[HSE06 (relaxed in HSE06)] N occupying the oxygen site in underdense a-InGaZnO4 (ρ = 4.75 g cm⁻³), O site originally coordinated by Ga (1.80 Å) and two Zn (1.91 and 2.10 Å) (remark: a learned potential made the glass; not checked against measurements, and a related check on crystals missed; one site in one model): reaction energy for filling the oxygen vacancy with ½N2 (charge state 0 → -1, Fermi level at the CBM, negative if favorable) = 0.66 eV, reaction energy for filling the oxygen vacancy with ½N2 (charge state +2 → -1, Fermi level at the CBM, negative if favorable) = -1.44 eV
[ωB97M-V//ωB97X-D3(BJ)] the gas-phase dissociative electron attachment e⁻ + GeH2(OH)2 → GeH2(OH) + OH⁻ (remark: not checked against measurements): thermodynamic threshold energy at 0 K = 2.70 eV
[r²SCAN+rVV10] AlEt3 adsorbed on hydroxylated α-Al2O3(0001), with 15.3 bridging OH per nm², adsorbed without dissociation, 0.73/nm²: shortest Al-O bond length between adsorbate and surface = 1.94 angstrom, largest-magnitude change in Al-C bond length on adsorption (signed) = 0.051 angstrom
[r²SCAN with HSE06 band edges] 3C-SiC, Li(Si) defect (remark: such peaks were too low in GaN): PL peak position for radiative hole capture by the -1 charge state = 1.06 eV
[HSE06-D3(BJ)//r²SCAN+rVV10] amorphous SiO2 with a surface OH concentration of 4.1 × 10¹⁴ cm⁻², etch step (*O)3Si(OH) + HF(g) + HF(g) → (*O)2SiF(OH) + *OH + HF(g) (HF breaking the Si-O back bond, with a second HF as the proton's relay), starting geometry around one Si atom: Si-O bonds of 1.59, 1.61, 1.64 and 1.65 Å, in a cell of 1.45 nm² (remark: not checked against measurements; one patch of a glass that a learned potential made; one site of one small amorphous model; the surface is metastable, as it has a lower form): total co-adsorption energy of the two molecules in the initial state, negative for binding = -1.22 eV, energy of reaction between the separated reactants and the separated products = -0.05 eV, reaction energy from the separated reactants to the separated products, at the best site found = -1.36 eV, final-state energy before desorption, relative to the separated reactants = -0.35 eV
[r²SCAN+rVV10//rev-vdW-DF2] CO on Mo(111), slab cell with a surface area of 1.2 nm² (remark: the surface itself rearranges; at best metastable in rev-vdW-DF2; lies above a mixture of thinner and denser layers in rev-vdW-DF2): average E_ads at 18.3 adsorbates/nm², negative for exothermic adsorption = -1.16 eV
[optB88-vdW//rev-vdW-DF2] the reaction CH3CHO* → CH2CHO* + H* on Cu(111) (remark: not checked against measurements): energy change of the surface reaction, each species adsorbed on its own = 0.24 eV
[ωB97M-V/SMD//B3LYP-D4] first intermediate in the aqueous cleavage of the Si-Si bond of Si(SiH3)F2-SiH3 (a cluster model of silicon) by HF with acetic acid, 3 further explicit waters, etchant at 1 mol/L, its parts already together, associative path; at this point: adduct: Si-Si Wiberg bond order (bond to the leaving group) = 0.92, partial charge on the central Si from IAO population analysis = 1.20 e, intrinsic atomic orbital (IAO) charge of the departing silicon = 0.32 e
[ωB97M-V/SMD//B3LYP-D4] cleavage of the Si–N bond by HF in water for the Si(CH2SiH3)(OH)2-NHSiH3 cluster model of SiCN, plus 3 explicit H2O, etchant conc. 1 M, proceeding associatively (remark: this method missed its lab check; ωB97M-V's Si-N barriers are far below those from measured etch rates): maximum Gibbs energy rise from the reactants or any minimum to a later transition state at 25 °C = 52.0 kJ/mol, log10 of the pseudo-first-order Eyring rate constant per bond in s⁻¹ at 25 °C and 1 mol/L etchant = 3.7, decimal logarithm of the second-order Eyring rate coefficient per bond in dm³ mol⁻¹ s⁻¹ at 25 °C and infinite dilution = 3.7
[r²SCAN + spin-orbit coupling + Boltzmann transport with a constant mean free path] YPtAl (Pnma), r2SCAN structure, axes b < a < c (remark: not checked against measurements): transverse Lorentz-force magnetoresistance Δρ/ρ (mean over three axes, B × MFP = 100 T nm) = 2.3 %, transverse Lorentz-force magnetoresistance Δρ/ρ (mean over three axes, B × MFP = 1000 T nm) = 53 %, orbital contribution to the longitudinal magnetoresistance at Bλ = 100 T nm, averaged over x, y and z = 0.65 %, orbital contribution to the longitudinal magnetoresistance at Bλ = 1000 T nm, averaged over x, y and z = 12 %
[DFT (r2SCAN)] zincblende GaAs (F-43m), V(As)-C(As) associate, defect charge of 0: Bader charge of one Ga atom 3.9 Å from the defect center (lower value of the 2 types at that distance) = 0.43 e, net Bader charge of one gallium atom located 3.9 Å from the center of the defect, for the higher-valued of 2 kinds of site there = 0.80 e, Bader atomic charge at a single As site (distance to defect centre: 4.4 Å) = -0.68 e, Bader atomic charge at a single As site (distance to defect centre: 4.5 Å) = -0.66 e, Bader atomic charge at a single As site (distance to defect centre: 5.1 Å) = -0.64 e, average Bader charge of 4 As atoms 5.2 Å from the defect center = -0.68 e
[CCSD(T)//ωB97X-D3(BJ)] gas-phase dissociative electron attachment e⁻ + AuMe(NH3) → Au(NH3)⁻ (as loosely held pieces) + CH3 (remark: not checked against measurements): thermodynamic threshold energy at 0 K = 1.33 eV
[rev-vdW-DF2] single C_Ir defect on a site 0.7 Å under the stepped (211) surface of Ir, C displaced from the lattice site after relaxation (remark: metastable, as a structure with a displaced host atom lies over 1 eV lower): C height above the topmost atoms of the clean surface = -2.00 angstrom, C displacement from the ideal lattice site = 1.71 angstrom, minimum C–Ir interatomic distance = 1.99 angstrom, partial charge on C from Bader analysis = -0.50 e, maximum displacement of the host atoms = 0.16 angstrom
[RPBE] 2-atom Bi cluster on bare NiSi(010), in the setting Pnma, whose b is the shortest axis, most stable isomer identified, with any surface reaction (remark: the same calculation in r2SCAN+rVV10 missed its lab check; may include a change of the surface itself; it reacts with the surface, and a lower structure may well be missing; the thin slab distorts; the surface is metastable, as it has a lower form): binding energy per atom relative to isolated adatoms (positive = bound) = -0.01 eV, Eb = (E_slab + n E_atom − E_cluster/slab)/n = 2.93 eV
[RPBE on rescaled rev-vdW-DF2 geometries] I in place of one Si atom 2.5 Å below the Si-terminated tetragonal MoSi2(112) surface (remark: the same calculation in rev-vdW-DF2 missed its lab check on pure metals; metastable, as a structure with a displaced host atom lies lower): I-for-Si substitutional energy with μ(I) = E(HI, gas) − ½E(H2, gas) and μ(Si) = E(solid Si) per atom = 4.44 eV, segregation energy E_seg with respect to the same type of site at a depth of 4.4 Å (negative if this site is favoured) = 0.06 eV
[r²SCAN+rVV10] wurtzite AlN co-doped with 25% Mg and 25% Zr on the cation sublattice, with the dopants filling adjacent basal planes one after another, Al24Mg12Zr12N48 periodic cell, no epitaxial constraint, relaxed lattice: volume per cation = 24.36 Å3, lattice parameter ratio c/a = 1.604, average internal parameter u = 0.3813